Calculated properties

Within rev-vdW-DF2, ScSiTe3 (P-31m) is found to have an atomic volume of 30 Å³/atom.
Within HSE06, the (001) face of HgRbBr3 (C2/m) (5.1 Å slab) is found to have a CBM depth below vacuum of 3.3 eV.
Within PBEsol, the (110) face of NbTa2ZrN4 (P4mm) (4.4 Å slab) is found to have a D(E) averaged from about 0.2 eV below to about 0.2 eV above E_F of 0.646 states/eV per atom.
Within r2SCAN+D3(BJ)-ATM, a neutral O vacancy (2-fold site) in K2MoO3S (C2/m) (28-atom cell) is found to have a theoretical gap between the highest occupied and lowest unoccupied levels of 1.262 eV.
NbCo3 (Pmmn) was studied in PBEsol, where its length of lattice vector a equals 4.077 Å, its unit cell dimension b equals 5.104 Å, its c equals 4.501 Å, its crystallographic density D_x equals 9.563 g/cm³, its average nearest-neighbor distance equals 2.480 Å and its minimum distance between any two atoms equals 2.454 Å.
A titanium-for-indium substitution in ordered In0.5Ga0.5P0.75As0.25 (Amm2) (1 out of 8) was studied in rVV10 (remark: doubtful: it includes the strain energy of another functional's geometry), where its substitution energy E_sub equals -0.1 eV.
Within r2SCAN, a neutral sodium monovacancy (site 2 of 2) in Na2GeHfSe4 (P2/m) (vs. pure elements, 32 atoms/cell) is found to have an E_form of 2.1 eV.
Within MACE-MPA-0+D3(BJ) (machine-learned potential), Ga11GeSe6S6 (P3) (middle pair) (remark: doubtful) is found to have a pair association energy (negative favors association) of 0.107 eV.
The (101) face of Pt5V4Nb (P4/mmm) (10.7 Å slab) was studied in SOGGA (remark: doubtful: it includes the strain energy of another functional's geometry), where its surface energy σ equals 3.1 J/m^2.
Within r2SCAN, a germanium-for-antimony substitution in ordered InP0.75Sb0.25 (P1) (1 out of 4) is found to have a length of lattice vector a of 4.211 Å, a unit cell dimension b of 7.427 Å, a c of 7.450 Å, an average bond length at the dopant site (4 nearest neighbors) of 2.607 Å and a volumetric strain based on volume per atom of -1.376 %.
A gold-for-platinum substitution (site 1 of 4) in ZnPt7Ca2P3 (I-4m2) (1 out of 14) was studied in r2SCAN+SOC, where its D(E) averaged from about 0.4 eV below to about 0.4 eV above E_F equals 0.303 states/eV per atom.
Within optB88-vdW, a neutral calcium-on-palladium antisite (site 3 of 3) in AgPd5Ca6 (Cmmm) (36-atom simulation cell) is found to have a D(E) averaged from about 0.4 eV below to about 0.4 eV above E_F of 0.384 states/eV per atom.
Within PET-MAD-S 1.6 (machine-learned potential), Zr4ScN4 (I4/m) is found to have an elastic stiffness coefficient c44 of 125.1 GPa, a Poisson's ratio from the Hill-averaged bulk and shear moduli of 0.216, a polycrystalline P-wave velocity of 7.595 km s⁻¹, a polycrystalline transverse sound velocity of 4.569 km s⁻¹ and a θ_D^el of 633.3 K.
Within HSE06, a neutral H interstitial in RuPt2 (I4/mmm) (27-atom cell, Ru-rich) (remark: doubtful: it includes the strain energy of another functional's geometry) is found to have an E_form of 0.7 eV.
Within PET-OMat-S (machine-learned potential), In2Ni6C (Fm-3m) (remark: without LO-TO splitting) is found to have a highest phonon wavenumber at q = 0 (without LO–TO splitting) of 596 cm^-1.
Within r2SCAN+SOC, the (311) face of InPd3 (Pm-3m) (4.8 Å slab) is found to have a vacuum work function of 4.6 eV.